According to r2SCAN meta-GGA, an In atom (with a share of the trapped electrons; neighbours O at 2.08, 2.09 and 2.17 Å; nearest metal In at 3.04 Å; 1.5 Å from the defect) at an O vacancy (charge 0; the missing O was bonded to 2 In and 2 Zn; nearest metals In at 1.5 Å, In at 2.0 Å, Zn at 2.5 Å, Zn at 2.9 Å and Zn at 3.0 Å) in amorphous In-Zn oxide (In:Zn = 1:3) (remark: such values missed their lab check, which had only other elements; a learned potential made the glass; includes a lasting rearrangement of the glass) has a ¹¹⁵In C_Q of 233 MHz and an asymmetry ηQ of the quadrupole coupling tensor of 0.32.